As$_{2}$Sc$_{2}$Se$_{2}$Zr (P2$_{1}$/m)
functional: r²SCAN+rVV10
enthalpy of formation: -1.59 eV/atom

KPbLuF6 (P31c)
functional: PBE
enthalpy of formation: -3.17 eV/atom